[MACE-MPA-0 (machine-learned potential)] PbSe5Sn4 (space group I4/mmm, #139), (100) surface plane, 6.5 Å thick film: surface energy = 0.41 J/m2
[PET-OMat-S (machine-learned potential)] C4PdPtRb4 (space group C2/m, #12), (010) surface plane, 5.3 Å thick film: surface energy = 0.19 J/m2
[GGA-PBEsol] BeTe (space group F-43m), (110) surface, 11.9 Å film: surface energy = 0.53 J/m2
[EAM (force field)] AlCu2Ni (space group R-3m, #166), (11-20) surface plane, 3.9 Å thick film: surface energy = 1.67 J/m2
[GGA-PBEsol] C2Ge3Si5 (space group Cm, #8), (010) surface plane, 5.3 Å thick film (remark: doubtful: the cell's symmetry or starting geometry may have kept it from a lower structure): surface energy = 1.08 J/m2
[DFT-LDA] CdO3Si (space group C2/m, #12), (100) surface plane, 13.5 Å thick film (remark: doubtful: it includes the strain energy of another functional's geometry): surface energy = 0.44 J/m2
[PBE+D3(BJ)] monteponite (CdO), (001) surface plane, 11.9 Å thick film (remark: doubtful: it includes the strain energy of another functional's geometry): surface energy = 0.91 J/m2; vs experimental value: CdO (Fm-3m): mean surface energy = 0.5 J/m² (rough surface enthalpy from heat of dissolution of powder, heat of solution calorimetry)
[PBE+D3] AgAuCu2Sn2 (space group I4mm, #107), (100) surface plane, 8.4 Å thick film (remark: doubtful: it includes the strain energy of another functional's geometry): surface energy = 1.13 J/m2
[vdW-DF-cx] epsilon-Au3In, (100) surface plane, 9.4 Å thick film (remark: doubtful: it includes the strain energy of another functional's geometry): surface energy = 1.00 J/m2
[GGA-PBE] ZrWTe8 (space group P422), (110) surface, 13.7 Å film (remark: doubtful: it includes the strain energy of another functional's geometry): surface energy = 0.16 J/m2
[GGA-PBEsol] MnSe2 (space group Pa-3, #205), (001) surface plane, 11.6 Å thick film (remark: not the ground state): surface energy = 0.75 J/m2
[vdW-DF-C09] AlIn4Sb5 (space group Cm, #8), (010) surface plane, 9.1 Å thick film (remark: doubtful: it includes the strain energy of another functional's geometry): surface energy = 0.56 J/m2
[MEAM (force field)] CoNiAl2 (space group P4/mmm), (110) surface, 6.1 Å film: surface energy = 1.49 J/m2
[GGA-PBEsol] CoMnSi (space group Pnma, #62), (001) surface plane, 10.2 Å thick film: surface energy = 2.68 J/m2
[PET-OMAD-S (machine-learned potential)] SSeZn2 (space group R3m, #160), (11-20) surface plane, 3.9 Å thick film: surface energy = 0.35 J/m2
[DFT-LDA] GeSiW (space group Ibam, #72), (100) surface plane, 4.0 Å thick film (remark: doubtful: it includes the strain energy of another functional's geometry): surface energy = 2.02 J/m2
[GGA-PBE] NiSi2Zr (space group Pmn2_1, #31), (010) surface plane, 11.4 Å thick film: surface energy = 2.04 J/m2
[DFT-LDA] O4RuTa (space group Cmmm, #65), (100) surface plane, 6.4 Å thick film: surface energy = 1.57 J/m2
[rigid-ion Morse (force field)] OZn (space group F-43m, #216), (110) surface plane, 9.7 Å thick film: surface energy = 1.29 J/m2
[LDA (VWN)] hcp Co, (0001) surface plane, 15.9 Å thick film (remark: doubtful: it includes the strain energy of another functional's geometry): surface energy = 2.80 J/m2; vs experimental value: Co (β (HCP), P63/mmc): mean surface energy = 2.1 J/m²
[GGA-PBE] barite-type ClKO4, (001) surface plane, 3.6 Å thick film (remark: doubtful: it includes the strain energy of another functional's geometry): surface energy = 0.15 J/m2
[GGA-PBEsol] CCrNZr (space group P3m1, #156), (11-20) surface plane, 7.6 Å thick film: surface energy = 1.49 J/m2
[EAM (force field)] NiPd (space group R-3m, #166), (11-20) surface plane, 4.0 Å thick film: surface energy = 1.83 J/m2
[r²SCAN] PdNiGe2 (space group Pmm2), (110) surface, 7.3 Å film (remark: doubtful: it includes the strain energy of another functional's geometry): surface energy = 0.79 J/m2